Computed values

cubic KLi3TiS4 (P-43m, #215)
functional: HSEsol
computed lowest direct bandgap: 4.17 eV
density ρ: 1.76 g/cm³
energy above the convex hull of competing phases: 22 meV atom⁻¹

orthorhombic Ru3Te5 (Cmc21, #36)
functional: r²SCAN+rVV10
cell volume per atom: 22.2 Å3/atom

orthorhombic Zn2InCrS5 (Cmc21, #36)
functional: a learned potential, on a structure that the potential relaxed and DFT didn't
volume of the MLFF-optimized structure without DFT optimization: 19.59 Å3/atom
MLIP formation energy (MLIP-relaxed structure, no DFT relaxation): -0.767 eV atom⁻¹
machine-learned force field energy above the hull of competing phases (MLFF-optimised geometry, not optimised by DFT): 165 meV atom⁻¹

KLiO2 (Cmme)
functional: r2SCAN
B_0: 54 GPa

monoclinic Ca3NbO6 (P21, #4)
functional: HSE06
computed electronic band gap: 2.20 eV

orthorhombic Co2Ni4Si3 (Pnma, #62)
functional: r2SCAN
B_0: 214 GPa

orthorhombic CaIn2O2 (Ibam, #72)
functional: r2SCAN
formation energy from the elements: -1.67 eV atom⁻¹

monoclinic Pb2TiTcO6 (C2/m, #12)
functional: HSE06
computed electronic band gap: 1.78 eV

Ca2HfNb4O9 (P4/mmm)
functional: r2SCAN
formation energy from the elements: -2.85 eV atom⁻¹

triclinic Cs2AgO(NO3) (P1, #1), without spin polarization
functional: r2SCAN
computed electronic band gap: 0.97 eV

tetragonal NbMn2 (I4/mmm, #139)
functional: r²SCAN+rVV10
elastic shear modulus: 62 GPa
Young's modulus: 156 GPa

AgVNO5 (P-1)
functional: r²SCAN+U+rVV10
density ρ: 4.34 g/cm³
energy above the convex hull of competing phases: 51 meV atom⁻¹